amorphous SiO2 bearing 4.1 OH groups per square nanometer, surface O atom (bonded to Si, and to Si of the adsorbate; 0.4 Å below the adsorbate-free surface's top heavy atom) beside the adsorbed product of the step O-Si(SiCl3)Cl2* + H2O → O-Si(SiCl3)Cl(OH)* + HCl (earlier: Si2Cl6 binds at O-H and loses Cl as HCl; SiCl3 = trichlorosilyl), coverage 0.69 per nm² by r2SCAN on r2SCAN+rVV10 geometries (remark: one small patch, and a learned potential made the glass; the surface is metastable, as it has a lower form; the product may have lower forms) -> Q_Bader of O (ground state) -1.62 e, final-state partial charge on O from Bader analysis, including the charge of the core hole -0.91 e
hydroxyl-covered monoclinic HfO2(-111) with OH densities of 2.3 nm⁻² (terminal) and 2.3 nm⁻² (bridging), surface O atom (bonded to 2 H and Hf; 0.5 Å above the adsorbate-free surface's top heavy atom) beside intact adsorbed CoCp(CO)2, coverage 0.76 per nm² by r2SCAN on r2SCAN+rVV10 geometries (remark: a bond of the surface opens; less sure, as electrons probably drifted into a level that the hole pulls down) -> final-state partial charge on O from Bader analysis, including the charge of the core hole -0.99 e
amorphous Al2O3 with 7.2 OH per nm², surface O atom (bonded to H and 2 Al, and to Ta of the adsorbate; donating an H bond to O; 1.4 Å below the adsorbate-free surface's top heavy atom) beside intact adsorbed TaF5, coverage 0.90 per nm² by r2SCAN on r2SCAN+rVV10 geometries (remark: one small patch, and a learned potential made the glass; the surface is metastable, as it has a lower form; a bond of the surface opens) -> Q_Bader of O (ground state) -1.51 e, final-state partial charge on O from Bader analysis, including the charge of the core hole -0.91 e
bare Co(0001) surface, O atom (bonded to Mo, and to 3 Co of the surface) of intact adsorbed MoO2Cl2, coverage 1.19 per nm² by r2SCAN on r2SCAN+rVV10 geometries (remark: partly dissociated, with a bond stretched by over 18%; at best metastable, as a reacted form is lower) -> Q_Bader of O (ground state) -1.04 e, final-state partial charge on O from Bader analysis, including the charge of the core hole -0.73 e, core-hole-induced increase in the adsorbate's Bader electron count (overestimates CT) 0.77
InGaZnO4 [P2/m], W on In's site next to interstitial O, Ga and Zn ordered in rows, charge +3, on the In site with 6 O at 2.17 to 2.23 Å and the O site with 1 Ga at 1.94 Å and 3 In at 2.21 to 2.23 Å by r2SCAN -> QTAIM charge of a single O atom 2.8 Å away from the defect centre -1.19 e, QTAIM charge of a single O atom 3.1 Å away from the defect centre -1.26 e, QTAIM charge of a single In atom 3.1 Å away from the defect centre 1.96 e, QTAIM charge of a single In atom 3.2 Å away from the defect centre 1.96 e, QTAIM charge of a single O atom 3.2 Å away from the defect centre -1.26 e, Zn Bader charge averaged over 2 atoms located 3.3 Å from the center of the defect 1.34 e